| Crystal | Space group | Functional | Rms displacement along one axis at 298 K (Sr) [Å] | Rms displacement along one axis at 298 K (Pt) [Å] | Rms displacement along one axis at 298 K (Ti) [Å] | Rms displacement along one axis at 298 K (O) [Å] |
|---|---|---|---|---|---|---|
| TiPtSr<sub>2</sub>O<sub>6</sub> | P2<sub>1</sub>/c | r²SCAN | 0.086 | 0.053 | 0.066 | 0.091 |